According to r2SCAN meta-GGA, ordered Ba₀.₅Sr₀.₅Hf₀.₅Zr₀.₅O₃ (C2/c) has a mixing enthalpy with respect to Cmcm BaSrHf₂O₆ and Cmcm BaSrZr₂O₆ of 0.265 meV atom⁻¹.
At the DFT (PBE) level, ordered Ba₀.₅Sr₀.₅Hf₀.₂₅Zr₀.₇₅O₃ (P-1) shows a mixing enthalpy with respect to Cmcm BaSrHf₂O₆ and Cmcm BaSrZr₂O₆ of 0.229 meV atom⁻¹.